First-principles data

amorphous In-Zn oxide (In:Zn = 1:2), In atom (with a share of the trapped electrons; neighbours O at 2.11, 2.21, 2.29 and 2.35 Å; nearest metal Zn at 2.64 Å; 1.54 Å from the defect) at an O vacancy (charge 0; the missing O was bonded to 2 In and 2 Zn; nearest metals In at 1.5 Å, Zn at 1.9 Å, Zn at 2.4 Å, In at 2.5 Å and Zn at 2.9 Å)
functional: r²SCAN
remark: a learned potential made the glass; includes a lasting rearrangement of the glass
change in atomic-sphere s occupancy Δns (same atom, with the defect minus without): 0.17

(111)-oriented CoSi2 with a bare surface ending in the atomic planes Si, Co, Si, surface Co atom (bonded to 7 Si, and to I of the adsorbate; 0.5 Å below the adsorbate-free surface's top heavy atom; one of 2 alike) beside intact adsorbed TiI4, adsorbate coverage of 0.91 per nm²
functional: r2SCAN ΔSCF on r2SCAN+rVV10 geometries
remark: its lab check passed, but had no case like this; partly dissociated, with a bond stretched by over 18%; at best metastable, as a reacted form is lower
Co 2p3/2 core-level shift with respect to the substrate line: -0.21 eV
initial-state Co 2p3/2 chemical shift referenced to the substrate signal: -0.07 eV
final-state component of the Co 2p3/2 CLS (referenced to the substrate line): -0.14 eV

interstitial O near the interface of amorphous Al2O3 on amorphous SiO2, 0.3 Å into the amorphous SiO2 from interface 2, bonded to 1 Al + 1 O + 1 Si at charge 0, bonded to 3 Al at charge -2, Fermi level at the VBM of amorphous Al2O3, against O2 molecules
functional: HSE06
remark: one site in one model; its depth differs with its charge; not checked against measurements
ΔEf, charge state -1: 3.53 eV
ΔEf, charge state -2: 5.14 eV

wurtzite GaN, Cd_{Ga}-Ca_{Ga} pair, charge -1, spin 1/2, about Cs symmetry, nucleus: Cd with 4 N at 2.15 to 2.18 Å, part of the defect, 2.18 Å from the atom with the most spin
functional: HSE06
N↑ − N↓ in the atom's Voronoi cell: 0.016 electrons
integrated s spin density inside the atomic PAW sphere: -0.007 electrons
atomic d spin population ρd (PAW sphere): 0.025 electrons
f-orbital spin population in the atom's PAW sphere: 0.002 electrons

wurtzite AlN in P6_3mc, #186, H_{i}-Ti_{Al} pair, charge -1, spin 1/2, about Cs symmetry, nucleus: Al with 4 N at 1.83 to 1.91 Å, 3.17 Å from the atom with the most spin, mean of 2 alike
functional: HSE06
remark: the sign means little, as η is near 1
²⁷Al quadrupolar coupling constant: 3.35 MHz
EFG asymmetry (Vxx − Vyy)/Vzz: 0.91

Cu substituting for Sc at the coincidence interface of Al3Sc(111) with Ru(0001), one solute atom per 0.87 nm², matched at 3:13 surface cells, rotated by 16.1°, Ru strained by 2.7% and 2.7%
functional: r²SCAN
remark: this method missed its lab check; an idealized interface, with no sites tried inside the Ru; the conductor would break within itself first
Rice-Wang change in work of separation per solute atom, solute on the Ru fracture surface (negative if embrittling): 1.92 eV
change in the Griffith work of interfacial separation due to the solute (solute on the Ru fracture surface): 0.35 J/m²

monoclinic ZrO2 in P21/c, S on O's site, charge -1, spin 1/2, on the O site with 3 Zr at a mean 2.09 Å, about C1 symmetry, nucleus: Zr with 7 O at 2.03 to 2.32 Å, 4.0 Å from the atom with the most spin
functional: HSE06
remark: hardly checked against measurements for such a metal; the orbital term is left out, and may be large; the isotropic part lacks core polarization
⁹¹Zr anisotropic hyperfine coupling constant b (A∥ = a + 2b): 0.88 MHz

interstitial H near the a-La2O3/a-SiO2 interface, 3.5 Å from interface 2 in a-SiO2, bonded to 1 O for q = +1 and to 1 Si for q = -1
functional: HSE06
remark: one site in one model; its depth differs with its charge
net magnetic moment (spin only) in charge state -1: 0.00 Bohr magnetons
d(H–Si), shortest bond of the H atom, q = -1: 1.456 Å
intrinsic atomic orbital (IAO) partial charge of H in charge state -1: -0.15 e

h-BN in P63/mmc, Be on B's site next to Be on B's site, at the measured lattice, charge +1, spin 3/2, about C1 symmetry, nucleus: B with 3 N at 1.42 to 1.45 Å, 3.12 Å from the atom with the most spin
functional: r2SCAN on HSE06 geometries
¹¹B quadrupolar coupling constant CQ: 3.78 MHz
N↑ − N↓ in the atom's Voronoi cell: -0.018 electrons

(101) surface of α-cristobalite SiO2 with 4.9 Q³ silanols/nm², band of the Si-O stretch of O bonded to Si and W (mixed with the W-O stretch of O bonded to Si and W; one mode per cell) at the reacting site after the step O-SiMe3* + WF6 → O-WF5* + SiMe3F (earlier: SiMe3(NMe2) binds at O-H and loses NMe2 as HNMe2), computational cell 1.6 nm² in area
functional: r2SCAN+rVV10
remark: not checked against measurements; the product may have lower forms
IR band intensity per simulation cell (electric field along the surface normal): 590 km/mol

elementary step TiI4* → TiI3* + I* on the Al termination of Al3Ti(110) at 17.9 nm⁻² Ti precoverage, slab area 1.4 × 10⁻¹⁴ cm² per cell
functional: RPBE//rev-vdW-DF2
remark: the program warned about an electronic state
transition-state level on the energy profile, with the gas-phase reactant as zero: -4.99 eV
coverage-induced shift of the transition-state energy from its clean-surface value, both relative to the gas phase: -3.99 eV

initially bare rutile GeO2(110), after replacing 5.6 O per nm² by 2 F each, 1.07 nm² cell
functional: HSE06//r2SCAN+rVV10
remark: sensitive to the slab's thickness
vacuum level shift relative to the unmodified surface, referenced to the electrostatic potential deep in the slab: 1.42 eV

As dangling bond (backed by one As, one Ga and one In) with added Cl near the interface of Al2O3 on As-terminated In0.5Ga0.5As(001), within In0.5Ga0.5As at 1.3 Å from interface 2, formed by Al2O3 and the lower In0.5Ga0.5As(001) surface terminated by arsenic
functional: HSE06
remark: one site in one model; the passivant also bonds to other atoms
net magnetic moment (spin only) in charge state 0: 0.00 Bohr magnetons
d(Cl–As), shortest bond of the Cl atom, q = 0: 2.318 Å
intrinsic atomic orbital (IAO) partial charge of Cl in charge state 0: -0.15 e

diamond-cubic Ge in Fd-3m, B on Ge's site next to a vacancy of Ge, net spin 1 μB at charge 0 and 0 μB at charge -1
functional: HISS
remark: the spin is unsure; a lower electronic state was found; the pair isn't bound at some charges; such values missed their lab check
free-to-bound emission linewidth at 0 K (electron capture in charge state 0): 0.10 eV
emission FWHM at 0 K for hole capture in charge state -1: 0.10 eV

TiTaN2 in I4_1/amd, #141, Be diffusion by exchange with a vacancy, atomically ordered alloy, impurity substituting for nitrogen and paired with a vacant nitrogen site
functional: PBEsol on r2SCAN geometries
remark: not checked against measurements
binding energy of the solute–vacancy pair (positive values mean binding): 0.74 eV

interstitial oxygen in amorphous indium gallium oxide (In:Ga = 2:1), averaged across sites
functional: DD-PBE0
remark: a learned potential made the glass; not checked against measurements; it may sooner change its charge at some sites; a lower hop is often missed
lowest single-hop barrier (charge -2, the spare oxide ion moves on): 0.82 eV